| Crystal | System | Functional | Remark | Vertical level above valence band of monolayer MoS2 (charge -1 to -2) [eV] | Relaxation energy after the vertical transition (charge -1 to -2) [eV] | Vertical level above valence band of monolayer MoS2 (charge -2 to -1) [eV] | Relaxation energy after the vertical transition (charge -2 to -1) [eV] | Mass-weighted displacement ΔQ between the charge states (-1/-2) [amu^½ Å] |
|---|---|---|---|---|---|---|---|---|
| near-interface V_S, amorphous HfO$_2$ on 1L MoS$_2$ | 1.5 Å inside the 1L-MoS$_2$ from interface 1, site with 3 bonds to Mo | HSE06+D3(BJ) | one site in one model; a nearby site is lower; a lower state of another sort isn't counted; a broken-symmetry spin state; this method missed its lab check | 2.22 | 0.23 | 1.83 | 0.16 | 1.6 |